Computed values

formula & space group & case & method & remark & result & experiment \\
\hline
Pt3S2Se2Te2 (110) & C2/m, monoclinic & d_slab = 11.0 Å & GGA-PBEsol & - & DOS within ~0.2 eV of EF 0.449 states/eV per atom & - \\
Ti2Pt3Zn2 (10-11) & R-3m, rhombohedral & d_slab = 11.2 Å & LDA & - & DOS within ~0.2 eV of EF 0.597 states/eV per atom & - \\
α-quartz GeO2 & P3121, trigonal & - & HSE12 & - & calculated max. energy gap near EF 6.200 eV; calculated ε(lowest unoccupied) − ε(highest occupied) 6.200 eV & band gap 6.6 eV (hexagonal, quartz type) \\
Ga2B2P3Sb & P1, triclinic & substitutional Si impurity at the P site (Si_P) (site 2 of 6), sublattice concentration 1/12 & r²SCAN & doubtful & substitution energy E_sub 1.14 eV & - \\
SrSeO3 (100) & P21/m, monoclinic & d_slab = 8.4 Å & GGA-PBEsol & - & ionization potential 5.34 eV & - \\
Ba2MgBiO6 & Fm-3m & Cd substituting for Mg, 1 in 4 & optB88-vdW & doubtful: it includes the strain energy of another functional's geometry & substitution energy E_sub 4.17 eV & - \\
Y6P5As & C2/m, monoclinic & neutral vacant P site (Va_P) (site 1 of 3), 36-atom supercell, referenced to the pure elements & r2SCAN+D3(BJ)-ATM & - & E_f 3.69 eV & - \\
Mg2Ga2S5 & C2/m, monoclinic & - & r2SCAN+D3(BJ) & - & atomic volume 19.8 Å3/atom & - \\